Calculated properties

According to ωB97M-V//r2SCAN+rVV10, the reaction O-H* + Hf(MeCp)2Me2 → O-Hf(MeCp)Me2* + MeCpH (Hf(MeCp)2Me2 = dimethylbis(methylcyclopentadienyl)hafnium) at a full inhibitor layer of acetic acid (bound by AcOH + OH* → C2H3O2* + H2O; 6.7 per nm²), less one molecule per cell, on non-crystalline HfO₂ with 6.7 surface OH groups per square nanometer (1.19 nm² cell) (remark: not checked against measurements; a higher saddle may lie on the way; a surface atom is drawn up, over an unknown barrier; from a constrained structure, not a true saddle; one patch of a glass that a learned potential made; the true top may be higher) has a transition-state energy (relative to the separated reactants) of 1.53 eV, an activation barrier (from the adsorbed state) of 2.47 eV and a shift of the transition-state energy by the inhibitor (inhibited less uninhibited surface, each at its best site) of 1.43 eV.